Computed values

Compound & Space group & System & Method & Remark & Apparent charge-carrier density from the modulus of the mean Hall constant at 295 K [×10²² cm⁻³] & μ_H/λ at 295 K (mean free path λ in nm) [cm²/Vs] \\
\hline
LuPd2Ge & #62 & r2SCAN structure, axes c < b < a & r2SCAN + spin-orbit coupling + Boltzmann transport with a constant mean free path & the same calculation in r2SCAN missed its lab check & 1.18 & 1.62 \\
B2 ScAg & - & r2SCAN structure & r2SCAN + Boltzmann transport with a constant mean free path & this method missed its lab check & 11.9 & 0.532 \\
Cu2Cd Laves phase & #194 & r2SCAN structure & r2SCAN + spin-orbit coupling + Boltzmann transport with a constant mean free path & the same calculation in r2SCAN missed its lab check & 9.78 & 0.669 \\
SrAu3Ge & #129 & r2SCAN structure & LAK + Boltzmann transport with a constant mean free path & the same calculation in r2SCAN missed its lab check & 2.03 & 2.09 \\
LaRu2As2 & #139 & r2SCAN structure & PBEsol + Boltzmann transport with a constant mean free path & the same calculation in r2SCAN missed its lab check; so anisotropic that a polycrystal's value can lie far from the mean & 10.5 & 0.398 \\
Ti5Ge3 & #193 & r2SCAN structure & HSE06 + Boltzmann transport with a constant mean free path & the same calculation in r2SCAN missed its lab check & 1.16 & 2.13 \\
ZrCuSi2 & #129 & r2SCAN structure & PBEsol + Boltzmann transport with a constant mean free path & the same calculation in r2SCAN missed its lab check & 1.30 & 3.08 \\
MgRh6As4 & #187 & r2SCAN structure & LAK + Boltzmann transport with a constant mean free path & the same calculation in r2SCAN missed its lab check & 1.74 & 1.58 \\
CaTl3 & #221 & r2SCAN structure & r2SCAN + Boltzmann transport with a constant mean free path & this method missed its lab check; the bands' parts of the mean Hall coefficient nearly cancel, so unequal scattering could change even its sign & 4.63 & 1.33 \\
Hf2Pd2In & P4/mbm & r2SCAN structure & r2SCAN + spin-orbit coupling + Boltzmann transport with a constant mean free path & the same calculation in r2SCAN missed its lab check; so anisotropic that a polycrystal's value can lie far from the mean & 2.62 & 1.43 \\
Mg3In & R-3m & r2SCAN structure & r2SCAN + Boltzmann transport with a constant mean free path & this method missed its lab check; the bands' parts of the mean Hall coefficient nearly cancel, so unequal scattering could change even its sign & 21.8 & 0.223 \\
Zr5Pb3Te & #193 & r2SCAN structure & PBEsol + Boltzmann transport with a constant mean free path & the same calculation in r2SCAN missed its lab check & 1.68 & 0.934 \\
CaNi2As2 & #139 & r2SCAN structure & HSE06 + Boltzmann transport with a constant mean free path & the same calculation in r2SCAN missed its lab check & 7.35 & 0.689 \\
TlCu4S3 & P4/mmm & r2SCAN structure & PBEsol + Boltzmann transport with a constant mean free path & the same calculation in r2SCAN missed its lab check; so anisotropic that a polycrystal's value can lie far from the mean & 0.952 & 2.36 \\
Rb3Cu8Se6 & #12 & r2SCAN structure, axes b < c < a & PBEsol + Boltzmann transport with a constant mean free path & the same calculation in r2SCAN missed its lab check; so anisotropic that a polycrystal's value can lie far from the mean & 0.773 & 1.50 \\
Cr3Si-type Zr3Hg & - & r2SCAN structure & r2SCAN + Boltzmann transport with a constant mean free path & this method missed its lab check & 1.90 & 2.01 \\
ε-Cu3Sn & Pmmn & r2SCAN structure, axes a < c < b & r2SCAN + Boltzmann transport with a constant mean free path & this method missed its lab check & 4.89 & 1.31 \\
La3Ir2 & R-3 & r2SCAN structure & LAK + Boltzmann transport with a constant mean free path & the same calculation in r2SCAN missed its lab check; the structure isn't fully relaxed & 1.40 & 1.51 \\
Li2AuSb & #216 & r2SCAN structure & r2SCAN + Boltzmann transport with a constant mean free path & this method missed its lab check; the lattice has imaginary phonons at 295 K in one or more functionals; the bands' parts of the mean Hall coefficient nearly cancel, so unequal scattering could change even its sign & 0.142 & 3.64 \\
Tl2PdSe2 & #55 & r2SCAN structure, axes c < a < b & r2SCAN + Boltzmann transport with a constant mean free path & this method missed its lab check; without dispersion, so weakly bound layers or chains may lie too far apart; its Fermi surface is small, so slight doping could change this greatly; it has a gap, or nearly one, in some functional, so may be no metal; so anisotropic that a polycrystal's value can lie far from the mean & 0.00929 & 9.08 \\
LiHg3 & #194 & r2SCAN structure & PBEsol + Boltzmann transport with a constant mean free path & the same calculation in r2SCAN missed its lab check & 6.41 & 0.753 \\
paolovite (Pd2Sn) & - & r2SCAN structure, axes b < a < c & LAK + Boltzmann transport with a constant mean free path & the same calculation in r2SCAN missed its lab check & 5.65 & 0.785 \\
CuSe (cupric selenide) & #63 & r2SCAN structure, axes a < b < c & PBEsol + Boltzmann transport with a constant mean free path & the same calculation in r2SCAN missed its lab check; so anisotropic that a polycrystal's value can lie far from the mean & 1.09 & 2.35 \\
CaCu5-type YCu5 & #191 & r2SCAN structure & LAK + Boltzmann transport with a constant mean free path & the same calculation in r2SCAN missed its lab check; so anisotropic that a polycrystal's value can lie far from the mean & 4.31 & 1.51 \\